First-principles data

One Ar atom in non-crystalline Na2Si2O5 (at one cell's bottleneck, in a ring of 3 Na, 3 Si and 6 O atoms, centred 1.04 Å from the nearest atom of the undisturbed glass, closest contact Ar to Na 2.58 Å, at the transition state) was studied in r2SCAN+rVV10 (remark: a learned potential made the glass; bonds of the glass change), where its Bader effective charge of argon equals -0.03 e, its Δr_max of the host atoms equals 1.80 angstrom and its ΔE_strain of the amorphous host equals 1.15 eV.